triclinic ordered Mg₀.₁₂₅Zn₀.₅Cd₀.₃₇₅S₀.₂₅Se₀.₂₅Te₀.₅ [P1, triclinic] | HSE06 | average distance between Mg and its 4 nearest neighbours: 2.639 angstrom
triclinic BeGe₂MgP₃Sb [P1, triclinic] | r²SCAN | average distance between Mg and its 4 nearest neighbours: 2.547 angstrom